First-principles data

According to hybrid DFT (HSE06), the (010) facet of Mg₆InBi₅ in P-1, #2 (6.5 Å thin film) has a calculated band gap of 0.0 eV.
According to r²SCAN+rVV10, Fe substituting for Ni (site 1 of 2) in Ti6Ni7Al16 in Fm-3m (1 in 7) has a density of states within about 0.4 eV of the Fermi level of 0.456 states/eV per atom.
At the rVV10 level, a freestanding sheet of Sb₆Se₄Te₅ in C2/m, #12 (1L) shows a cleavage energy of 0.4 J/m².
At the DFT-PBEsol level, the (10-10) facet of La₂Cu₆P₃ in P-62m, #189 (18.5 Å thin film) shows a work function of 2.8 eV.
At the EAM (force field) level, the (10-10) facet of Ti₂FeAl₃ in P6₃/mmc, #194 (13.1 Å thin film) shows a surface energy of 1.1 J/m².
According to HISS, the (100) facet of NaLi₂CrO₄ in I-42m, #121 (12.5 Å thin film) has a magnetic moment of 0.1 μB per atom.
According to DFT (r2SCAN), Se on the As site in In₃Ga₂P₄As in I-4m2, #119 (1 in every 5 substituted) has a lattice constant a of 4.072 Å, a lattice constant c of 29.12 Å, a mean distance from the doped site to its 4 nearest neighbours of 2.703 Å and a change in volume per atom of 0.860 %.
At the OFR2 level, the (10-11) surface of MoPd2 in R-3m (11.9 Å film) shows a calculated band gap of 0.0 eV.
At the SCAN level, Cr₁₂GaSn₂ in I4/m, #87 shows a density of states within about 0.4 eV of the Fermi level of 0.610 states/eV per atom.
At the r²SCAN-L level, YScO4 in Cm shows an onset of strong absorption (10 per μm) of 4.297 eV, a reflectance at 589 nm of 13.84 %, a refractive index at 589 nm of 2.185, an extinction coefficient at 589 nm of 0.000, a refractive index at 193 nm of 2.519 and an extinction coefficient at 193 nm of 1.115.
According to DFT (LDA), the neutral Pt vacancy in SnPtSe₄ in P-3m1, #164 (48-atom supercell, elemental reference states) (remark: doubtful: it includes the strain energy of another functional's geometry) has a formation energy of 3.2 eV.
According to DFT-PBEsol, Sr₂SiF₈ in C2/m, #12 has a volume of 14 Å³ per atom.
According to DFT (r2SCAN), SrCa2Cr3Ni3P6 in F222 has a density of states within about 0.4 eV of the Fermi level of 0.599 states/eV per atom and an energy of mixing from SrCrNiP2 and CaCrNiP2 in the I-4m2 structure of 7.404 meV/atom.
At the hybrid DFT (HSE06) level, neutral interstitial H in BaLaSb in I4/mmm, #139 (supercell size: 30 atoms) shows a density of states within about 0.4 eV of the Fermi level of 0.856 states/eV per atom.
According to DFT (r2SCAN), the neutral Rh vacancy (site 2 of 2) in CrMnRh₆ in P-6m2, #187 (supercell size: 24 atoms) has a mean outward shift of the defect site's first shell of neighbours of -0.033 Å and a largest shift of a host atom of 0.056 Å.
At the MS-B86bl level, Ga on the Si site (site 1 of 9) in SnGe₆Si₉ in Pm, #6 (1 in every 18 substituted) (remark: doubtful: it includes the strain energy of another functional's geometry) shows a substitution energy of 0.3 eV.
At the MS1 level, a neutral Te vacancy (site 2 of 4) in Ba2GeTe5 in Cm (32-atom cell, from the pure elements) (remark: doubtful: it includes the strain energy of another functional's geometry) shows a formation energy of 0.1 eV.
At the DFT-PBEsol level, the neutral La vacancy (next to 3 Sb and 3 Te) in La₆BiSb₃Te₂ in P-1, #2 (supercell size: 36 atoms) shows a density of states within about 0.4 eV of the Fermi level of 0.297 states/eV per atom.
At the DFT (LDA) level, the neutral Mo vacancy in Ti₅MoCu₂ in I4/mmm, #139 (32-atom supercell, elemental reference states) (remark: doubtful: it includes the strain energy of another functional's geometry) shows a formation energy of 3.0 eV.
According to r²SCAN+D3(BJ), a freestanding sheet of ZrWMoS₆ in Cm, #8 (1L) has a cleavage energy of 0.4 J/m².
At the hybrid DFT (HSE06) level, the (110) surface of Sc5Ru4Rh in P4/mmm (9.0 Å film) shows a density of states within about 0.2 eV of the Fermi level of 0.539 states/eV per atom.
According to DFT (r2SCAN), the (110) surface of Mg4AgGa5 in P4/mmm (6.3 Å film) has a surface energy of 0.8 J/m².
According to DFT-PBEsol, the (110) facet of NbRuNiAl in F-43m, #216 (10.7 Å thin film) has a surface energy of 2.1 J/m².
At the DFT (LDA) level, Nb₅MoSn₂ in P-4m2, #115 shows a density of states within about 0.4 eV of the Fermi level of 0.994 states/eV per atom.